First-principles data

r²SCAN+rVV10 gives a bilayer of MoSiGeN4 (N-Ge-N-Mo-N-Si-N from the bottom) on MoSi2N4 in AbBcBbA AbBcBbA stacking (stacking written from the bottom layer up, anion sites capitalized, lattice mismatch fully accommodated by strain) (remark: not checked against measurements) a ΔE w.r.t. AbBcBbA BcCaCcB stacking of 70.03 meV per unit cell, a spacing of the atomic planes bounding the van der Waals gap of 3.430 angstrom and an electrostatic potential of the top vacuum region relative to the bottom one of 570.6 mV.